Computed values

Q: What does GGA-PBE give for NiCoAl in F$\bar{4}$3m?
A: The volume is 13.8 Å3/atom.

Task: estimate the LDA result for B$_{3}$PSb$_{2}$ in P3m1 (-1% biaxial strain parallel to (0001)).
Answer: calculated VBM–CBM gap 0.44 eV

Task: estimate the MACE-MPA-0 (machine-learned potential) result for α-quartz SiO$_{2}$ (ε = +2.25% along [0001], all other strain components zero).
Answer: energy difference ΔE with respect to the unstrained lattice 1.945 meV per atom and σ (uniaxial, tension positive) 2.072 GPa

Q: What does GGA-PBEsol give for CdZnO$_{2}$ in P3m1?
A: The volume is 13.9 Å3/atom.